Calculated properties

r2SCAN predicts that B$_{i}$ diffusion in CdTe (q=+3) (remark: this method missed its lab check) has a migration energy for three-dimensional diffusion of 1.03 eV.
r2SCAN+rVV10 with HSE06 band edges predicts that a vacant Sn site in 4H-SnS$_2$ (growth conditions most conducive to defect formation) has an E$_{form}$ at the VBM (q = -2) of 6.54 eV, an E$_{form}$ at the VBM (q = -3) of 9.43 eV and an E$_{form}$ at the VBM (q = -4) of 11.82 eV.
r2SCAN with HSE06 band edges predicts that a Zn-on-S antisite in ordered Mg$_{0.5}$Zn$_{0.5}$S [P-4m2, tetragonal] (remark: further charges may be stable) has a 0–0 transition energy for hole capture starting from charge state +1 of 2.07 eV, a reorganization energy for hole capture by the q = +1 defect of 0.85 eV, a mean phonon energy E$_{ph}$ for capture of a hole by the +1 charge state of 24 meV, a classical barrier ΔE$_b$ for non-radiative hole capture in the +1 charge state of 0.44 eV, a PL peak position for radiative hole capture by the +1 charge state of 1.22 eV and a FWHM at 300 K of the luminescence from hole capture by a centre of charge +1 of 0.51 eV.
r2SCAN gives Ti$_{i}$ diffusion in AlAs (q=+1, unpaired electrons: 3) a migration barrier in all three dimensions of 1.96 eV.
HSE06 predicts that a defect pair of a N-on-O substitution and a N-on-O substitution in quartz (SiO$_2$) [P3$_2$21, trigonal] (remark: the host may rearrange around N_O–N_O(0); N_O–N_O(0) may not be converged) has a net spin magnetic moment m$_s$ at defect charge 0 of 0 μ_B.
HSE06 predicts that the (110) face of alpha-Li$_2$O (outermost layer a half-occupied layer of Li$_2$O, subsurface Li$_2$O, from the bulk band edges) has an electron affinity (EA) of -1.0 eV.
r2SCAN gives a (11-20)-oriented surface of Er3CuSiS7 [No. 173] (outermost layer Er (out of ErS), subsurface Er, S (out of ErS) and 2 S, from the bulk band edges) (remark: 4f levels left out) an ionisation energy of 4.3 eV.
r2SCAN+rVV10 predicts that the (001) face of CuTe$_2$I [P2$_1$/c, monoclinic] (outermost layer I, subsurface 2 Te) has an outward displacement of the outermost I atoms relative to the slab centre of 0.07 Å.
HSE06 predicts that a F-on-S substitution in CuLa$_3$GeS$_7$ [P6$_3$, hexagonal] (Wyckoff site 6c, atomic coordinates 0.11, 0.59, 0.73) has a (+/-) transition level above the valence band of 1.67 eV and a (+/-) transition level below the conduction band of 1.03 eV.
HSE06 predicts that the (110) surface of Y2Ti2O7 [C2/m] (ending in O over O and Y, from the bulk band edges) has an ionisation energy of 7.9 eV.
r2SCAN+rVV10 with HSE06 band edges predicts that a F-on-Te substitution in InAgTeSe [Cc, monoclinic] (growth conditions most conducive to defect formation) has a defect formation energy at mid-gap of 1.33 eV.
r2SCAN gives the (110) face of B1 RbF (outermost layer RbF, subsurface RbF, from the bulk band edges) an electron affinity (EA) of -0.1 eV.
r2SCAN predicts that the (021) surface of Ba4Ir3O10 [Cmce] (ending in Ba over O) has a WF of 3.3 eV.
r2SCAN+rVV10 with HSE06 band edges predicts that interstitial As in CuAu-ordered Ga2SbAs [P-4m2] (in the growth that favours it most) has a defect formation energy at mid-gap of 2.92 eV.
r2SCAN+rVV10 gives a neutral Sr vacancy in Sr3As4 [Fdd2] (site 8a at 0 0 0, Sr-rich) a formation energy E$_f$ of 4.8 eV.
r2SCAN predicts that a defect pair of a Ga-on-Zn substitution and a Ga-on-Zn substitution in ZnO has a pairing energy (> 0 is attractive) for Ga$_{Zn}^{+}$ + Ga$_{Zn}^{+}$ ⇌ (Ga$_{Zn}$–Ga$_{Zn}$)$^{2+}$ of -0.54 eV.